Computed values

hexagonal Al1 N1 Nb2 (P6_3/mmc, #194) by r2SCAN-L -> volume 14 A^3/atom
rhombohedral Ba2 Br6 K1 Na1 (R3, #146), (0001) in-plane biaxial strain of +1.5%, no out-of-plane cell relaxation by GGA-PBEsol -> low-frequency dielectric constant 7
monoclinic Ca1 Rb2 Te4 Th1 (P2/m, #10) by DD-r2SCANH+SOC -> calculated min. direct gap 2.408 eV
orthorhombic Ba1 Bi2 Ca1 Zn1 (Cmc2_1, #36), (001) plane strained biaxially by +0.5% by r²SCAN -> calculated Eg 0.3 eV
monoclinic Hf3 N4 (C2/m, #12) by mBEEF -> E − E(I-43d) -131.6 meV per atom
orthorhombic Ba2 Bi1 Cd6 Sb1 (Amm2, #38) by r²SCAN -> lowest zone-centre optic mode frequency (negative when imaginary) 30.59 cm^-1
orthorhombic Cu2 Mg1 O4 (Pmna, #53) by GGA-PBEsol -> electron effective mass m* 1.22 m_e
Na2LuScSeS3 (Pm) by MACE-MPA-0 (machine-learned potential) (remark: without LO-TO splitting) -> top zone-centre optical mode 279 cm^-1
chalcopyrite CuInS2 (I-42d, #122), (001) plane strained biaxially by -1.5% by GGA-PBEsol -> lowest zone-centre optic mode frequency (negative when imaginary) 71.89 cm^-1, directionally averaged lattice thermal conductivity κL at 300 K 11.43 W/(m·K), phonon thermal conductivity perpendicular to the c-axis at 300 K 10.96 W/(m·K), lattice contribution to the c-axis thermal conductivity at 300 K 12.36 W/(m·K), κl,avg (300 K, no isotope scattering) 11.50 W/(m·K); vs measured: unstrained CuInS2 (chalcopyrite, I-42d): thermal conductivity 0.037 W/(cm K)
tetragonal Mo2 Ru3 Ti1 (P4/mmm, #123) by GGA-PBEsol (remark: without LO-TO splitting) -> top zone-centre optical mode 282 cm^-1
rhombohedral O3 Sr1 Zr1 (R-3, #148) by GGA-PBEsol -> low-frequency dielectric constant 14; vs measured: O3 Sr1 Zr1 (Pnma): static permittivity 31 (ceramic, at 9 GHz, wet-process (coprecipitated) powder)
cubic Cd6 N1 Si2 (Fm-3m, #225) by GGA-PBEsol -> formation energy 0.4 eV atom⁻¹